rev-vdW-DF2 gives cleavage of WOF<sub>4</sub>* into WF<sub>4</sub>* + O* on a tetragonal WSi<sub>2</sub>(112) slab terminated by Si and pre-covered by 3.2 N(CH<sub>3</sub>)<sub>2</sub> per nm² (lateral cell area: 1.24 nm²) (remark: this method missed its lab check on clean surfaces' barriers; the barrier may be too high, as the path starts above the reactants' lowest state; the surface itself rearranges; a lower path, on which other bonds change too, may exist; only an estimate, as no saddle converged; the clean surface's value is doubtful; further bonds break past the saddle) an energy of the transition state less that on the clean surface, both relative to the gas of -0.67 eV.
transition-state theory on HSE06-D3(BJ)//r2SCAN+rVV10 predicts that the reaction O-BMe2* + O3 → O-BMe(OOOMe)* (oxidant's insertion; following O-H* + BMe3 → O-BMe2* + CH4; the grafted B is bonded to one O of the surface) on SiO<sub>2</sub>(101) surface (α-cristobalite) bearing 4.9 OH/nm² as single silanols (lateral cell area of 1.63 nm²) (remark: not checked against measurements; a barrierless path may exist; a lower path may exist; one determinant describes ozone poorly; other bonds change too) has a log10 of the rate of crossing the barrier in s⁻¹ (from the gas at 1 Torr, per free site, 100 °C) of -0.2, a log10 of the rate of crossing the barrier in s⁻¹ (from the gas at 1 Torr, per free site, 200 °C) of 0.2, a log10 of the rate of crossing the barrier in s⁻¹ (from the gas at 1 Torr, per free site, 300 °C) of 0.5, a log10 of the rate of crossing the barrier in s⁻¹ (from the gas at 1 Torr, per free site, 400 °C) of 0.7, a log10 of the rate constant of crossing the barrier in s⁻¹ (from the adsorbed state, 100 °C) of 7.5 and a log10 of the rate constant of crossing the barrier in s⁻¹ (from the adsorbed state, 200 °C) of 8.2.
HSE gives the C<sub>O</sub>-Si<sub>Zr</sub> complex in monoclinic ZrO<sub>2</sub> (P2<sub>1</sub>/c) (charge +3, spin 1/2, on the O site with 3 Zr at a mean 2.09 Å, about C1 symmetry, nucleus: Si with 4 O at 1.71 to 1.84 Å and 1 C at 1.85 Å, part of the defect, 1.85 Å from the atom with the most spin) (remark: the isotropic part lacks core polarization) a principal ²⁹Si hyperfine value (smallest in size) of -48.3 MHz, a principal ²⁹Si hyperfine value (middle in size) of -50.8 MHz and a principal ²⁹Si hyperfine value (largest in size) of -66.1 MHz.
a collision-limit estimate on ωB97M-V//PBE0-D3(BJ) gives the gas-phase reaction MgCp(CF3) → MgCp + CF3 (remark: not checked against measurements) a log10 of an upper bound on the high-pressure rate constant in s⁻¹ (200 °C) of -15.4, a log10 of an upper bound on the high-pressure rate constant in s⁻¹ (300 °C) of -9.6 and a log10 of an upper bound on the high-pressure rate constant in s⁻¹ (400 °C) of -5.4.
HSE06 on r2SCAN geometries predicts that a Zn atom (bonded to 5 O; 2.06 Å from the defect) at an O vacancy with one H 4.0 Å away (charge -1; as H on metal; the missing O was bonded to 2 In and 2 Zn; the metals nearest to the vacant site are Ga at 1.6 Å, In at 1.6 Å, Zn at 2.1 Å, Ga at 3.2 Å and Zn at 3.4 Å) in amorphous oxide with a metal composition of In:Ga:Zn = 3:1:1 (remark: such values missed their lab check; a learned potential made the glass; it may ionize in a larger cell; metals trap two of the electrons, and in HSE06 such forms are almost never as stable as charge +1) has a quadrupole coupling C_Q of ⁶⁷Zn of -37.2 MHz.
B3LYP-D4/C-PCM with no outer waters gives aqueous [Mn(C2O4)(H2O)4]⁺ (octahedral, quintet, ligand bound by 2 carboxyl O; ligand, in any protonation state: oxalate) a highest harmonic wavenumber of 3824 cm-1.
HSE06 on r2SCAN geometries gives an O atom (bonded to 2 In and 2 Zn; 2.46 Å from the defect) at an O vacancy (charge +2; the missing O was bonded to 3 In and 1 Zn; nearest metals In at 2.1 Å, In at 2.4 Å, In at 2.7 Å, Zn at 2.8 Å and Zn at 3.4 Å) in amorphous In-Ga-Zn oxide (In:Ga:Zn = 2:1:3) (remark: such values missed their lab check; a learned potential made the glass; includes a lasting rearrangement of the glass) a quadrupole coupling C_Q of ¹⁷O of 3.58 MHz.
RPBE ΔSCF on r2SCAN+rVV10 geometries gives a Cl atom (bonded to Mo, and to Ir of the surface; one of 2 alike) of intact adsorbed MoCl5 on Ir(111), with a quarter layer of O in fcc hollows (2×2) (coverage 0.98 per nm²) (remark: its lab check passed, but had no case like this; may be in another magnetic state; at best metastable, as a reacted form is lower; a bond of the surface opens) a core-level Cl 2p3/2 binding energy (from the Fermi level, calibrated to one measured line) of 197.74 eV.
HISS predicts that Sc<sub>Si</sub> in Si<sub>2</sub>N<sub>2</sub>O (Cmc2<sub>1</sub>) (net spin moment: 2 μB for charge +1, 1 μB for charge 0) (remark: such values missed their lab check) has a vertical emission energy if radiative (electron capture at charge +1) of 5.79 eV and a vertical photoionization energy (hole release from charge +1) of 1.64 eV.
LAK on r2SCAN geometries predicts that an O atom (bonded to 3 In; 3.20 Å from the defect) at interstitial H (charge -1; as H on metal; nearest metals In at 1.8 Å, In at 2.0 Å, In at 3.0 Å, In at 3.4 Å and Ga at 3.5 Å) in amorphous In-Ga oxide (In:Ga = 2:1) (remark: such values missed their lab check; a learned potential made the glass; usually not the lowest form at this charge; includes a lasting rearrangement of the glass) has a quadrupole coupling C_Q of ¹⁷O of 4.68 MHz.
DD-RSH-CAM predicts that Na on Al's site in InAl3As4 (P-43m) (an ordered alloy) has a distance from the Na atom to its nearest neighbour, As (charge 0) of 2.72 Å, a displacement of the Na atom from the lattice site (charge 0) of 0.28 Å, a distance from the Na atom to its nearest neighbour, As (charge -2) of 2.66 Å and a displacement of the Na atom from the lattice site (charge -2) of 0.03 Å.
RPBE gives Al diffusion along the Σ17 (530)[001] symmetric tilt grain boundary in bcc Mo (remark: the same calculation in r2SCAN missed its lab check) an activation energy including any defect formation (along [001]) of 2.27 eV and an activation energy including any defect formation (along [3-50]) of 2.67 eV.
binary-encounter-Bethe (BEB) theory on G0W0 levels//ωB97X-D3(BJ) gives gaseous SiMe3(OEt) (name: ethoxytrimethylsilane) (remark: this method missed its lab check) a peak total electron-impact ionization cross section of 20.5 Å².
r²SCAN predicts that the B<sub>Si</sub>-Si<sub>N</sub> complex in β-Si<sub>3</sub>N<sub>4</sub> (N site type: 3 × Si at mean 1.73 Å, spin polarization 1 μB at q = +1 and 0 μB at q = 0) (remark: the same atoms are lower as another defect; this method missed its lab check) has a transition level above valence band (+1/0) of 1.15 eV and a transition level below conduction band (+1/0) of 3.84 eV.
r2SCAN+rVV10 gives HCl-treated MoO<sub>3</sub>(010) (alpha phase, bare before treatment, 10.8 molecules adsorbed per nm²) (A = 1.29 nm² per surface cell) (remark: a rebuilt layer, which a real surface needn't reach; the slab may be too thin) a mean Bader charge before the modification (lifted surface Mo bonded to 3 Cl of the added atoms) of 2.80 e, a mean Bader charge after the modification (lifted surface Mo bonded to 3 Cl of the added atoms) of 2.57 e, a mean length of the intact back bonds to O before the modification (lifted surface Mo bonded to 3 Cl of the added atoms) of 2.036 Å and a mean length of the intact back bonds to O after the modification (lifted surface Mo bonded to 3 Cl of the added atoms) of 1.967 Å.
r2SCAN+rVV10 gives one He atom in amorphous Na2Si2O5 (at one cell's lowest site, centred 2.51 Å from the nearest atom of the undisturbed glass, closest contact He to Na 2.54 Å) (remark: not checked against measurements; a learned potential made the glass) a solution energy (from the free gas, negative if bound) of -0.02 eV and a zero-point correction to the solution energy of 0.03 eV.
GGA-PBEsol gives rock-salt GaN co-doped with 4.17 at.% Sr and 4.17 at.% Hf (cation basis) (σ = 0, single SQS configuration, Ga<sub>44</sub>Sr<sub>2</sub>Hf<sub>2</sub>N<sub>48</sub>) (remark: the same calculation in r2SCAN+rVV10 missed its lab check) an energy relative to the wurtzite phase of 724.3 meV per formula unit.
ωB97M-V//ωB97X-D3(BJ) gives the protonolysis reaction In(CH<sub>3</sub>)<sub>3</sub> + CH<sub>3</sub>CH(CH<sub>3</sub>)OH → In(CH<sub>3</sub>CH(CH<sub>3</sub>)O)(CH<sub>3</sub>)<sub>2</sub> + CH<sub>4</sub> in the gas phase a Eckart tunneling factor at the highest transition state (100 °C) of 3.4, a Eckart tunneling factor at the highest transition state (200 °C) of 2.1, a Eckart tunneling factor at the highest transition state (300 °C) of 1.7 and a Eckart tunneling factor at the highest transition state (400 °C) of 1.4.
r2SCAN on HSE06 geometries predicts that the N<sub>O</sub>-Ta<sub>Hf</sub> complex in HfO<sub>2</sub> (Pca2<sub>1</sub>) (charge +1, spin 1/2, on the O site with 3 Hf at a mean 2.10 Å, about C1 symmetry, nucleus: Hf with 6 O at 2.03 to 2.24 Å and 1 N at 2.26 Å, 2.26 Å from the atom with the most spin) (remark: the electron may be partly the host's own) has a net spin on the atom (in its Voronoi cell) of -0.007 electrons.
G0W0@ωB97X-D3(BJ)//ωB97X-D3(BJ) predicts that gaseous Rh(Me-amd)(CO)2 (name: dicarbonyl(N,N'-dimethylacetamidinato)rhodium) (remark: not checked against measurements) has a binding energy of occupied level 19 (counted from the highest, with levels of like energy grouped) of 17.5 eV, a binding energy of occupied level 20 (counted from the highest, with levels of like energy grouped) of 18.8 eV, a binding energy of occupied level 21 (counted from the highest, with levels of like energy grouped) of 21.3 eV, a binding energy of occupied level 22 (counted from the highest, with levels of like energy grouped) of 23.1 eV, a binding energy of occupied level 23 (counted from the highest, with levels of like energy grouped) of 23.9 eV and a binding energy of occupied level 24 (counted from the highest, with levels of like energy grouped) of 26.6 eV.
transition-state theory on r2SCAN+rVV10 gives C/NiSi(010) (single adatom, clean surface, Pnma setting with b shortest) (remark: this method missed its lab check on barriers; a lower route may have been missed; the thin slab distorts; the surface is metastable, as it has a lower form; the prefactor is assumed, and may be tenfold off) a rate per path of hopping in the second easiest direction (25 °C) of 1.5e-20 s⁻¹, a rate per path of hopping in the second easiest direction (100 °C) of 6.5e-14 s⁻¹, a rate per path of hopping in the second easiest direction (250 °C) of 2.5e-06 s⁻¹ and a rate per path of hopping in the second easiest direction (400 °C) of 0.040 s⁻¹.
r²SCAN gives an extra Ga atom in amorphous SiO2 of low density (mean over cells' lowest sites) (remark: not checked against measurements; the glass is a bond-switching model; inside a band) a transition level above valence band (+2/+1) of -0.29 eV.
r2SCAN+rVV10 on rev-vdW-DF2 geometries predicts that an ordered monolayer of C6H6O (R-OH → RO* + ½ H2, R = phenyl) on bare Al(111) (4.84 molecules per nm², 2 per cell) (remark: not checked against measurements) has a work function of the uncoated surface of 4.16 eV.
HSE gives Cu on Si's site near the interface of pseudomorphic Si0.75Ge0.25 on Si(001) (2.0 Å into the Si from interface 1, at a site bonded to 4 Si) (remark: one site in one model) a net spin moment (charge state 0) of 1 μB, a length of the Cu atom's shortest bond, to Si (charge state 0) of 2.311 Å, an intrinsic atomic orbital (IAO) charge of the Cu atom (charge state 0) of 0.65 e and a largest Hirshfeld spin of one atom, on Si (charge state 0) of 0.19 μB.